DFT results

- tetragonal ordered In0.8Al0.2N (I-4): DFT (r2SCAN) computed least direct gap 0.63 eV
- needle-like SrHfSe3 (Pnma): r²SCANh computed least direct gap 1.09 eV, computed band gap with spin-orbit coupling 1.03 eV, density 6.45 g/cm³, energy above competing phases 16 meV/atom
- CuMnInO4 (P2/m): r²SCAN+U computed least direct gap 1.02 eV
- tetragonal NaSrP (P4/nmm): hybrid DFT (HSE06) computed least direct gap 1.94 eV
- hexagonal BaFe4O7 (P63/m): r²SCAN+U computed least direct gap 2.42 eV
- monoclinic BiCu3O4 (P21/m): r²SCAN+rVV10 computed least direct gap 0.70 eV
- monoclinic Fe2(O2)(P2O7) (C2/c): r²SCAN+U computed least direct gap 2.61 eV
- monoclinic Ba10Ir3O18(O2) (C2): DFT (PBEsol) computed least direct gap 0.26 eV
- AlRuO4 (I41md): hybrid DFT (HSE06) computed least direct gap 1.46 eV
- Cu2Ga2O5 (P-1): DFT (r2SCAN) computed least direct gap 0.63 eV
- monoclinic ScAlB2O6 (C2/c): DFT (r2SCAN) computed least direct gap 4.95 eV
- hexagonal Be3AlN3 (P63/mmc): hybrid DFT (HSE06) computed least direct gap 6.89 eV